{"formula": "MnZrO3", "sg": "R3c, no. 161", "xc": "r²SCAN", "lattice constant a [Å]": 5.391, "lattice constant c [Å]": 14.45}